Simulation summary

crystal  symmetry  theory  result
SrAu2Al  Pnma  r2SCAN  Sr 4d projected DOS at the Fermi level (states/eV per Sr atom) 0.30; Au 5d projected DOS at the Fermi level (states/eV per Au atom) 0.049; Al 3p projected DOS at the Fermi level (states/eV per Al atom) 0.41
Cu3PS4  I-42m  r²SCAN+SOC  valence-band spin splitting 0.00 meV; spin splitting ΔCB 0.00 meV